GGA-PBEsol gives orthorhombic PdPtSn2 (Pmn21) (on the lattice of PdNiSn2) a calculated band gap of 0.00 eV.
rev-vdW-DF2 predicts that rhombohedral CoNi3Si4 (R3) (+1% uniaxial strain along [0001]) has a near-Fermi-level density of states (DOS, window half-width ≈ 0.2 eV) of 0.286 states/eV per atom.